Calculated properties

| compound | symmetry | case | theory | remark | result |
|---|---|---|---|---|---|
| Ti3Bi2 | R-3m | - | r2SCAN meta-GGA | - | atomic volume 21.6 Å³ per atom |
| hexagonal strontium palladium arsenide (SrPdAs) | P6$_{3}$/mmc, #194 | (11$\bar{2}$4) surface plane | r2SCAN meta-GGA | - | E$_{surf}$ 0.89 J/m2 |
| (013)-oriented Pt2Mo-type MoNi$_{2}$ surface | - | no spin | r2SCAN meta-GGA | - | work function 4.80 eV |
| monoclinic CaZrGe$_{2}$O$_{7}$ | C2, #5 | compare: mixture | DFT (PBEsol) | - | PBEsol band gap 4.07 eV |
| Na5SbO5 | C2/m | - | r2SCAN meta-GGA | - | density ρ 3.71 g/cm³; signed distance to the hull of all other phases (positive above) 9 meV atom⁻¹; cohesive energy 3.71 eV/atom |
| hexagonal nickel zirconium germanide (Ni$_{2}$ZrGe) | P6$_{3}$/mmc, #194 | (10$\bar{1}$6) surface plane | r2SCAN meta-GGA | - | E$_{surf}$ 2.13 J/m2 |
| monoclinic terbium bismuth sulfide (TbBi$_{3}$S$_{6}$) | P2$_{1}$/m, #11 | - | r2SCAN+rVV10 | - | density ρ 6.48 g/cm³; signed distance to the hull of all other phases (positive above) 17 meV atom⁻¹ |
| hexagonal La$_{3}$Pd$_{2}$Cu$_{3}$ intermetallic | P$\bar{6}$2m, #189 | (11$\bar{2}$1) surface plane, slab: large | RPBE | relaxed again to a volume 8% larger than its try's | E$_{ad}$ of O using RPBE -1.983 eV; E$_{ads}$ of OOH (RPBE) 1.90 eV; difference in adsorption energy (O minus OOH) calculated with the RPBE functional -3.88 eV |
| orthorhombic strontium zinc silicide (Sr$_{2}$ZnSi) | Amm2, #38 | - | r2SCAN meta-GGA | - | shear modulus μ 24 GPa; E 59 GPa |
| LaMo5O8 | P21/c | - | HSE06 hybrid DFT | the magnetic order is undecided | magnetization M 0.00 μ_B/atom |
| tetragonal MgCdGe$_{2}$As$_{4}$ | I$\bar{4}$, #82 | - | DD-RSH-CAM with spin-orbit coupling | - | calculated DD-RSH-CAM direct–fundamental gap difference E$_{g}$,dir − E$_{g}$ 0.00 eV |
| monoclinic terbium diselenide | P2$_{1}$/c, #14 | - | r2SCAN meta-GGA | - | ΔE$_{f}$ -1.84 eV/atom |